Calculated properties

Formula, Symmetry, System, Functional, Remark, Result
AlCr₂TiC₂, P6₃/mmc, +3.38% [11-20]/[0001] shear strain, DFT-PBEsol, -, calculated band gap 0.0 eV
Al₄Co₅Ti, P4/mmm, -, WC, -, magnetic moment per atom 0.0 μB per atom
Zr₂Hf₂S₅Te₃, Pm, -, MS-PBEl, doubtful: it includes the strain energy of another functional's geometry, formation enthalpy -1.3 eV atom⁻¹
GaAlSTeSe, P1, "-1.5% biaxial strain in the (100) plane, other dimensions held", B3PW91, -, calculated band gap 3.2 eV
SnZn₃CdO₆, R3m, +6.75% [1-100]/[0001] shear strain, DFT-r2SCAN, -, nearest-neighbor distance averaged over all atoms 2.017 Å; shortest center-to-vertex distance in the Sn coordination polyhedron 2.030 Å; largest Sn–ligand distance in the first coordination shell 2.271 Å
ZnBa₂SeO₆, Fm-3m, -, DFT-PBEsol, -, mean atomic volume 13 A^3/atom
YNaRbCsCl₆, F-43m, under biaxial strain of -1.6% in the (001) plane, DFT-PBEsol, doubtful, directional harmonic mean hole mass ⟨1/mh*⟩⁻¹ 1.624 m0
PtPbO₄, I4₁md, -, DFT-PBEsol, doubtful: the gap is so narrow that the bands may be inverted, directional harmonic mean hole mass ⟨1/mh*⟩⁻¹ 2.295 m0